DFT results

| Compound | Space group | Theory | Remark | Energy of mixing ΔE<sub>mix</sub> (reference states: HfNi<sub>2</sub>B<sub>2</sub> and ZrNi<sub>2</sub>B<sub>2</sub>, both in space group I4/mmm) [meV/atom] |
|---|---|---|---|---|
| ordered Hf<sub>0.5</sub>Zr<sub>0.5</sub>Ni<sub>2</sub>B<sub>2</sub> | Cmmm | vdW-DF | doubtful: it includes the strain energy of another functional's geometry | 0.127 |